Computed values

PET-MAD-S 1.6 (machine-learned potential) predicts that BaSrSn2N4 (I-4) (+1% uniaxial strain along [110], other dimensions held) has an E_strain of 0.838 meV atom⁻¹ and a uniaxial stress (tension positive) of 1.484 GPa.
HSE06+D3(BJ) gives monoclinic SnBr2I2 (#15) (at 1.5 GPa) (remark: without LO-TO splitting) a highest Γ-point phonon frequency of 273 cm-1.
HSEsol+SOC gives La2TaNb3Au4 (C222) (on the lattice of La2TaNb3Ir4) a N(E) within ~0.2 eV of EF of 1.016 states/eV per atom.
optPBE-vdW predicts that tetragonal intermetallic VNb (#129) has a lowest optical-branch frequency at the BZ center (negative for an imaginary mode) of 113.0 cm-1.
r2SCAN predicts that Ba2NiSi3 (Pmm2) has a formation energy of -0.48 eV atom⁻¹.
PBEsol predicts that tetragonal Hg2CuBS4 (#82) has a compression modulus of 84 GPa.
TASK gives Fr2NaScBr2Cl4 (I4/mmm) (remark: doubtful) an effective mass of electrons of 4.11 m0.
SOGGA gives tetragonal intermetallic RuCu4Al5 (#123) a N(E) within ~0.2 eV of EF of 0.208 states/eV per atom.
vdW-DF-cx gives tetragonal Fe2GeS4 (#121) a N(E) within ~0.2 eV of EF of 0.715 states/eV per atom and a highest spin magnetic moment among all atomic sites of 2.451 Bohr magnetons. Experimentally, Fe2GeS4 (phase not stated) has an ordered moment of 3.98 μB (for Fe, 4.2 K, Fe I site).
PBEsol predicts that trigonal Mg2CdO3 (magnesium cadmium oxide) (#164) (biaxially strained by +0.8% in the (10-10) plane) has a lowest optical-branch frequency at the BZ center (negative for an imaginary mode) of 122.5 cm-1, an average lattice thermal conductivity at 300 K of 8.497 W/(m·K), a κ_lat ⊥ c at 300 K of 9.599 W/(m·K) and an orientation-averaged phonon thermal conductivity at 300 K for isotopically pure material of 8.722 W/(m·K).
r2SCAN gives tetragonal Sc4AlN5 (scandium aluminum nitride) (#87) (remark: doubtful) an effective mass of electrons of 0.30 m0.
PBEsol predicts that tetragonal NaTlTe2 (sodium thallium telluride) (#115) (remark: without LO-TO splitting) has a highest Γ-point phonon frequency of 167 cm-1.